Compound; Space group; System; Method; Remark; Result
Ni2Al3; #164; O interstitial (O_{i}), one host Ni atom pushed out of its lattice position; RPBE; "not checked against measurements; a lower pair with a displaced host atom isn't counted"; "defect formation energy relative to the lowest-energy O site at the Ni-rich limit where a native defect becomes spontaneous 0.00 eV; defect formation energy relative to the lowest-energy O site at the Al-rich limit where a native defect becomes spontaneous 0.68 eV; ΔEf relative to the most stable O site (midpoint chemical potentials) 0.23 eV"
Al8Mo3; #12; O-vacancy pair (O_{i}–Va_{Mo}), V_Mo on Wyckoff 4i, β = 101°; PBEsol; not checked against measurements; "defect formation energy relative to the lowest-energy O site at the Al-rich limit where a native defect becomes spontaneous 0.32 eV; defect formation energy relative to the lowest-energy O site at the Mo-rich limit where a native defect becomes spontaneous 1.42 eV; ΔEf relative to the most stable O site (midpoint chemical potentials) 0.32 eV"
ruthenium monosilicide; #221; O-vacancy pair (O_{i}–Va_{Si}); RPBE; not checked against measurements; "defect formation energy relative to the lowest-energy O site at the Ru-rich limit where a native defect becomes spontaneous 0.25 eV; defect formation energy relative to the lowest-energy O site at the Si-rich limit where a native defect becomes spontaneous 2.73 eV; ΔEf relative to the most stable O site (midpoint chemical potentials) 1.49 eV"
hafnium disilicide; #63; O-vacancy pair (O_{i}–Va_{Hf}); RPBE; not checked against measurements; "defect formation energy relative to the lowest-energy O site at the Hf-rich limit where a native defect becomes spontaneous 2.08 eV; defect formation energy relative to the lowest-energy O site at the Si-rich limit where a native defect becomes spontaneous 0.00 eV; ΔEf relative to the most stable O site (midpoint chemical potentials) 0.79 eV"
Al3Ni; Pnma; interstitial O next to a vacancy of Al, vacancy on the 8d Al site; PBEsol; "not checked against measurements; a lower pair with a displaced host atom isn't counted; only metastable, as the same atoms are lower as a pair"; "defect formation energy relative to the lowest-energy O site at the Al-rich limit where a native defect becomes spontaneous 2.61 eV; defect formation energy relative to the lowest-energy O site at the Ni-rich limit where a native defect becomes spontaneous 1.21 eV; ΔEf relative to the most stable O site (midpoint chemical potentials) 1.52 eV"
Cu3Al; #59; O-vacancy pair (O_{i}–Va_{Al}), in the setting with a < b; RPBE; "not checked against measurements; a lower pair with a displaced host atom isn't counted; only metastable, as the same atoms are lower as a pair"; "defect formation energy relative to the lowest-energy O site at the Cu-rich limit where a native defect becomes spontaneous 0.62 eV; defect formation energy relative to the lowest-energy O site at the Al-rich limit where a native defect becomes spontaneous 1.25 eV; ΔEf relative to the most stable O site (midpoint chemical potentials) 0.93 eV"